Computed values

formula & space group & system & method & remark & result \\
\hline
SiBr3I adsorbed on Si-terminated TiSi(210) (axes b < c < a) & - & - & detailed balance with unit sticking on optB88-vdW//rev-vdW-DF2 & the same calculation in rev-vdW-DF2 missed its lab check on binding energies; some starts fell apart, so it may be short-lived & log10 of the thermal desorption rate constant k$_{des}$ in s⁻¹ at 200 °C 6.5; log10 of the thermal desorption rate constant k$_{des}$ in s⁻¹ at 300 °C 8.3; log10 of the thermal desorption rate constant k$_{des}$ in s⁻¹ at 400 °C 9.5 \\
fluorinated monoclinic ZrO$_{2}$(001) carrying 7.5 μ-F per nm², after 0.9 HF per nm² have adsorbed & - & removal of one surface atom as ZrF4(g), simulation cell with a 1.07 nm² cross-section parallel to the surface & r²SCAN+rVV10 & not checked against measurements; an upper bound & lowest removal energy found among the sites, with any ligands supplied by the surface 5.22 eV \\
Si(111) with 100% of its topmost atoms present as Si–H (one H each) & - & band of the bend of SiH bonded to three Si (8 modes per cell) at the reacting site after the step Si-H* + Hf(NEtMe)4 → Si-Hf(NEtMe)3* + HNEtMe, cell covering 1.2 square nanometres & r²SCAN+rVV10 & the product may have lower forms & intensity-weighted harmonic frequency ΣI_iω_i/ΣI_i 626 1/cm; harmonic frequency with H replaced by D 467 1/cm \\
a-SiO$_{2}$ (4.1 OH/nm²) & - & C atom (in C2H4; bonded to 2 H and C, and to Si of the surface) of reacted C2H4 (inserted into a surface Si-O bond), areal coverage of 0.69 per square nanometer & HSE06 ΔSCF on r²SCAN+rVV10 geometries & its lab check passed, but had no case like this; one small patch, and a learned potential made the glass; the surface is metastable, as it has a lower form; other products may be lower & binding energy E$_{b}$ of the carbon 1s level with respect to the vacuum level of the surface without adsorbates (calibrated to one measured line) 290.48 eV \\
isolated W adatom on Cu(100) whose top layer contains Mn at a fraction of 1/4 & - & - & DFT (PBEsol) & the same calculation in r2SCAN+rVV10 missed its lab check on metal adatoms; the adatom is metastable, as it's lower once it enters or rearranges the surface; functionals disagree on its spin; the added element's arrangement is assumed & adsorption energy relative to the free atom (negative = bound) -5.495 eV \\
the reaction CNC(CH2)NC* → CH2CNC* + CN* on Ni(111) & - & - & rev-vdW-DF2 & this method missed its lab check & E$_{a}$ from the adsorbed reactant 1.44 eV \\
BiAlO$_{3}$ (perovskite) & - & relaxed to zero stress, R3c symmetry, referred to the pseudocubic cell with a ≤ b ≤ c & DFT (PBEsol) & not checked against measurements & average polar shift of Al in the a direction 0.081 angstrom; average polar displacement of Al along b 0.081 angstrom; average Al polar off-centering along c 0.081 angstrom \\
a single Ru adatom at a B step (with a triangular microfacet), with Zn in every third site of its edge, of Ru(0001) & - & - & RPBE & the same calculation in r2SCAN+rVV10 missed its lab check on metal adatoms; functionals disagree on its spin; the added element's arrangement is assumed & ΔE$_{ads}$ at the bottom of the step, from the free atom (negative for exothermic adsorption) -5.149 eV \\
formation of CH* and OH* from CHOH* on the Mo/N-terminated (001) facet of β-phase Mo$_{2}$N & - & - & RPBE//rev-vdW-DF2 & the program warned about an electronic state; the saddle has no imaginary mode on a rigid slab & E$_{a}$ from the adsorbed reactant 0.18 eV \\
molybdenite (MoS$_{2}$) & P6$_{3}$/mmc, no. 194 & Bi-on-Mo substitution ($\mathrm{Bi_{Mo}}$) & DD-RSH-CAM & - & d$_{min}$(Bi–S), q = 0 2.58 angstrom; Δr(Bi) from the lattice site, q = 0 0.08 angstrom; d$_{min}$(Bi–S), q = -1 2.59 angstrom; Δr(Bi) from the lattice site, q = -1 0.09 angstrom; d$_{min}$(Bi–S), q = -2 2.62 angstrom; Δr(Bi) from the lattice site, q = -2 0.03 angstrom \\
the gas-phase reaction SiMe3F → SiMe3 + F & - & - & a collision-limit estimate on ωB97M-V//PBE0-D3(BJ) & not checked against measurements & upper bound on log10(k∞/s⁻¹) at 200 °C -56.7; upper bound on log10(k∞/s⁻¹) at 300 °C -43.7; upper bound on log10(k∞/s⁻¹) at 400 °C -34.7 \\
oxidation of SiH$_{3}$–SnH$_{3}$ (SiGeSn model cluster) at the Si–Sn bond by CH3COOOH(aq) & - & extra explicit H2O: 3, etchant: 1 mol/L, mechanism: one-step oxidation & ωB97M-V/C-PCM//B3LYP-D4 & this method missed its lab check & ΔG$_{RC}$ relative to isolated reactants (T = 25 °C) 34.5 kJ mol⁻¹; Gibbs energy of the transition state relative to the separated reactants (Si-O forms, Sn-O forms, Si-Sn breaks, O-O breaks and 2 H transfers, 25 °C) 117.1 kJ/mol; free energy of the product complex with respect to the isolated reactants at 25 °C -392.7 kJ mol⁻¹ \\
CoSi$_{2}$(111) (bare, Si-Co-Si termination) & - & C atom (in C4H10AlO; bonded to H, O and 2 C) of reacted AlMe2(OiPr) (split into C4H10AlO (on Co and Si) and CH3 (on Si)), areal coverage of 0.91 per square nanometer & PBEsol ΔSCF on r²SCAN+rVV10 geometries & its lab check passed, but had no case like this; other products may be lower & C 1s core-level binding energy (CLBE, Fermi-level reference, aligned to one measured peak) 286.49 eV \\
MFM capacitor at 0 V (ferroelectric: tetragonal P4mm PbTiO$_{3}$ (001), both electrodes: Pt (001)) & - & 25 cation planes thick, ending in PbO, fcc Pt strained to fit the film, abrupt single-domain model, planes counted from the interface that the polarization points away from & r²SCAN+rVV10 & not checked against measurements & g(E$_{F}$) for cation layer 25 0.065 per eV per cation \\
near-surface diffusion of atomic F into the Mo(110) slab & - & 1.8 F atoms/nm², from its most stable site on the surface to that 2.15 to 4.3 Å deep & BEEF-vdW + harmonic transition-state theory on rescaled rev-vdW-DF2 geometries and vibrations & not checked against measurements & lg(k/s⁻¹) at 200 °C -53.8; lg(k/s⁻¹) at 300 °C -42.3; lg(k/s⁻¹) at 400 °C -34.2 \\
NO* on Si-terminated NbSi$_{2}$(10$\bar{1}$2) & - & - & r²SCAN+rVV10//rev-vdW-DF2 & the same calculation in rev-vdW-DF2 missed its lab check on binding energies; the surface itself rearranges; some starts fell apart, so it may be short-lived & adsorption free energy in the harmonic approximation at 200 °C and 10 Pa -1.55 eV; adsorption free energy in the harmonic approximation at 300 °C and 10 Pa -1.29 eV; adsorption free energy in the harmonic approximation at 400 °C and 10 Pa -1.03 eV \\